Simulation summary

Formula; Symmetry; Method; Remark; Energy of formation [eV/atom]
Cs2Sn2Cl3Br3; P-4m2; PBEsol; doubtful: it includes the strain energy of another functional's geometry; -1.4
Hf2VSe6; P-3m1; vdW-DF; doubtful; -1.1
PbGe11; P3m1; PET-MAD-S 1.6 (machine-learned potential); -; 0.1
In2AlGaN3As; Amm2; r²SCAN; -; -0.2
TiTa2WAl8; Imm2; PET-OMAD-S (machine-learned potential); -; -0.2
Mg4CuO5; I4/mmm; r²SCAN; doubtful: it includes the strain energy of another functional's geometry; -2.5
KNbWO6; Imma; PBEsol; -; -2.4
InGa2PAs2; P3m1; PBE; -; -0.3
In3NSb2; P3m1; PET-OMat-S (machine-learned potential); -; 0.2
HfWCSi; R3m; PET-MAD-S 1.6 (machine-learned potential); -; -0.4
LiBi2NbO6; Pm; PBE; doubtful: it includes the strain energy of another functional's geometry; -1.9
K5Sr2Bi3; I4/mmm; PBE+D3(BJ); doubtful: it includes the strain energy of another functional's geometry; -0.5